DFT (PBEsol) predicts that Mn3 Si1 (Fm3̄m) (uniaxial strain ∥ [111]: +1%) (remark: doubtful) has an orbital moment of the most magnetic element of 0.011 μB, an energy relative to the unstrained cell of 1.082 meV/atom and a uniaxial stress, positive in tension of 3.451 GPa.

DFT (PBEsol) predicts that Al1 Co1 Pt1 Ti1 (F4̄3m) (uniaxial strain ∥ [001]: -1.2%) has an orbital moment of the most magnetic element of 0.032 μB, an energy relative to the unstrained cell of 0.121 meV/atom and a uniaxial stress, positive in tension of -0.249 GPa.

DFT-LDA gives Fe2 Si1 Zn1 (P4/mmm) (uniaxial strain ∥ [001]: +4.5%, transverse dimensions constant) an orbital moment of the most magnetic element of 0.043 μB.

DFT (PBEsol) predicts that Mg1 Mn1 Si1 (P4/nmm) has an orbital moment of the most magnetic element of 0.024 μB, a Poisson's ratio (Hill average) of 0.266, a longitudinal speed of sound in a polycrystal of 6.734 km/s, a transverse speed of sound in a polycrystal of 3.800 km/s and an elastic Debye temperature of 509.1 K.

r2SCAN meta-GGA gives C1 Ge2 Mn2 Zr2 (I4/mmm) (remark: doubtful) an orbital moment of the most magnetic element of 0.001 μB.

DFT-LDA gives Co2 Fe2 Sn1 (R3̄m) an orbital moment of the most magnetic element of 0.058 μB, a Poisson's ratio (Hill average) of 0.352, a longitudinal speed of sound in a polycrystal of 5.548 km/s, a transverse speed of sound in a polycrystal of 2.649 km/s and an elastic Debye temperature of 387.2 K.

DFT-LDA gives AlCo3 (Pm-3m) an orbital moment of the most magnetic element of 0.089 μB.

DFT (PBEsol) predicts that NiPd2Fe (P4/mmm) has an orbital moment of the most magnetic element of 0.069 μB, a Poisson's ratio (Hill average) of 0.312, a longitudinal speed of sound in a polycrystal of 5.517 km/s, a transverse speed of sound in a polycrystal of 2.885 km/s and an elastic Debye temperature of 409.3 K.

DFT-LDA gives Cr1 Rh3 (Pm3̄m) (biaxially strained by -1% in the (001) plane) an orbital moment of the most magnetic element of -0.009 μB, an energy relative to the unstrained cell of 4.198 meV/atom and a mean in-plane stress, positive in tension of -5.393 GPa.

DFT (PBEsol) gives Mn3Ge (Pm-3m) an orbital moment of the most magnetic element of 0.013 μB.

DFT (PBEsol) predicts that FePt2Ga (I4/mmm) (-2% uniaxial strain along [001]) has an orbital moment of the most magnetic element of 0.011 μB, an energy relative to the unstrained cell of 3.227 meV/atom and a uniaxial stress, positive in tension of -3.457 GPa.

r2SCAN meta-GGA gives Al2 Mn1 (P4/mmm) (remark: doubtful) an orbital moment of the most magnetic element of 0.005 μB.

DFT-LDA predicts that Fe5 Ga1 Sn2 (I4/mmm) (remark: doubtful: it relaxed to a cell whose proportions differ from the given one's by over 8%) has an orbital moment of the most magnetic element of 0.014 μB, a Poisson's ratio (Hill average) of 0.292, a longitudinal speed of sound in a polycrystal of 5.978 km/s, a transverse speed of sound in a polycrystal of 3.238 km/s and an elastic Debye temperature of 464.3 K.

DFT (PBEsol) predicts that Cr1 Ir1 Ti1 Zn1 (F4̄3m) (uniaxial strain ∥ [001]: -1%) has an orbital moment of the most magnetic element of 0.042 μB, an energy relative to the unstrained cell of 0.694 meV/atom and a uniaxial stress, positive in tension of -1.563 GPa.

WC gives L12-ordered CoPt₃ (uniaxial strain ∥ [001]: +0.5%) an orbital moment of the most magnetic element of 0.057 μB.

DFT-LDA gives Ga1 Mn1 Sc1 (P4/nmm) an orbital moment of the most magnetic element of 0.023 μB and a Poisson's ratio (Hill average) of 0.357.